crystal; symmetry; theory; result; measured
C8H3Cl2FN2; #14; r²SCAN+rVV10; "electron mass (along a) 6.2 m_e; electron mass (normal to the ab plane) 15 m_e; electron mass (along b) 21 m_e"; -
Y5CTe4; #79; r²SCAN+rVV10; formation energy -1.36 eV per atom; -
LiRhI4; #12; r²SCAN+rVV10; "mean Bader basin volume (Li) 3.9 Å³; mean Bader basin volume (Rh) 16.6 Å³; mean Bader basin volume (I) 39.8 Å³"; -
BaMoO4; I41/amd; GW (G0W0@r²SCAN); theoretical band gap 6.62 eV; BaMoO4 (scheelite, I41/a): optical gap = 4.5 eV (powder, ball-milled 5 h at 500 rpm, crystallite size 24 nm, UV-Vis absorption)
Y2MnRuSi2; #115; r²SCAN; "resistivity times mean free path along worst axis 34.6 ×10⁻¹⁶ Ω m²; spin polarisation of current 15 %"; -
SrZrNi2As2; #194; r²SCAN; formation energy -0.95 eV per atom; -
CaAgZnGe2; #119; r²SCAN; "shear modulus 35.0 GPa; Young's modulus 90.0 GPa; Poisson ratio 0.29; density 6.03 g/cm³; hydrostatic bulk modulus 70.4 GPa; universal anisotropy index 0.40"; -
K2Co3Se4; #69; r²SCAN; "electron density of states mass 2.9 m_e; effective density of conduction states at 300 K 1.2e+20 per cm³; distance to the next conduction band of its spin 0.19 eV; hole mass 6.8 m_e; hole density of states mass 11 m_e; effective density of valence states at 300 K 9.3e+20 per cm³"; -